Relaxed structures from a DFT study of the reaction CH3CH2OH* → CH3CHOH* + H* on Ir(111) precovered with 2.9 PF3 per nm²

They can include metastable forms and reference structures, such as a clean host or a free molecule. Learned potentials proposed many of the starting structures, and made any amorphous part.

A slab (F9Ir96P3), relaxed in rev-vdW-DF2 with the first 64 atoms held:
108
Lattice="10.9144 0 0 -5.4572 9.4522 0 0 0 30" pbc="T T F"
Ir 1.364 0.788 6
Ir 4.093 0.788 6
Ir 6.822 0.788 6
Ir 9.55 0.788 6
Ir 0 3.151 6
Ir 2.729 3.151 6
Ir 5.457 3.151 6
Ir 8.186 3.151 6
Ir -1.364 5.514 6
Ir 1.364 5.514 6
Ir 4.093 5.514 6
Ir 6.822 5.514 6
Ir -2.729 7.877 6
Ir 0 7.877 6
Ir 2.729 7.877 6
Ir 5.457 7.877 6
Ir 0 0 8.228
Ir 2.729 0 8.228
Ir 5.457 0 8.228
Ir 8.186 0 8.228
Ir -1.364 2.363 8.228
Ir 1.364 2.363 8.228
Ir 4.093 2.363 8.228
Ir 6.822 2.363 8.228
Ir -2.729 4.726 8.228
Ir 0 4.726 8.228
Ir 2.729 4.726 8.228
Ir 5.457 4.726 8.228
Ir -4.093 7.089 8.228
Ir -1.364 7.089 8.228
Ir 1.364 7.089 8.228
Ir 4.093 7.089 8.228
Ir 0 1.575 10.456
Ir 2.729 1.575 10.456
Ir 5.457 1.575 10.456
Ir 8.186 1.575 10.456
Ir -1.364 3.938 10.456
Ir 1.364 3.938 10.456
Ir 4.093 3.938 10.456
Ir 6.822 3.938 10.456
Ir -2.729 6.301 10.456
Ir 0 6.301 10.456
Ir 2.729 6.301 10.456
Ir 5.457 6.301 10.456
Ir -4.093 8.665 10.456
Ir -1.364 8.665 10.456
Ir 1.364 8.665 10.456
Ir 4.093 8.665 10.456
Ir 1.364 0.788 12.684
Ir 4.093 0.788 12.684
Ir 6.822 0.788 12.684
Ir 9.55 0.788 12.684
Ir 0 3.151 12.684
Ir 2.729 3.151 12.684
Ir 5.457 3.151 12.684
Ir 8.186 3.151 12.684
Ir -1.364 5.514 12.684
Ir 1.364 5.514 12.684
Ir 4.093 5.514 12.684
Ir 6.822 5.514 12.684
Ir -2.729 7.877 12.684
Ir 0 7.877 12.684
Ir 2.729 7.877 12.684
Ir 5.457 7.877 12.684
Ir 5.464 0.008 14.911
Ir -1.362 2.366 14.896
Ir 1.372 2.367 14.899
Ir 4.112 2.361 14.909
Ir 6.81 2.357 14.911
Ir -2.728 4.723 14.891
Ir 0.005 4.742 14.91
Ir 2.736 4.727 14.892
Ir 5.464 4.732 14.911
Ir -1.35 7.084 14.914
Ir 1.357 7.084 14.916
Ir 4.104 7.079 14.91
Ir 6.817 7.077 14.912
Ir -2.718 9.441 14.896
Ir 2.725 9.441 14.896
Ir 5.461 9.441 14.887
Ir 0.015 1.567 17.07
Ir 2.719 1.565 17.074
Ir 8.227 1.565 17.07
Ir -1.364 3.915 17.071
Ir 1.385 3.909 17.07
Ir 4.08 3.941 17.067
Ir 6.855 3.928 17.066
Ir -2.717 6.285 17.07
Ir 2.741 6.289 17.067
Ir -4.083 8.68 17.065
Ir -1.378 8.662 17.066
Ir 1.397 8.662 17.069
Ir 4.1 8.679 17.073
Ir 5.469 1.568 17.295
Ir 0.011 6.289 17.295
Ir 5.471 6.295 17.305
P 5.448 1.572 19.451
P 0.025 6.278 19.451
P 5.485 6.315 19.46
F 4.753 0.386 20.215
F 6.807 1.577 20.237
F 4.748 2.758 20.212
F 0.418 4.961 20.21
F 6.432 5.325 20.229
F 4.156 6.004 20.239
F -1.303 6.595 20.23
F 0.976 7.267 20.218
F 5.884 7.633 20.214
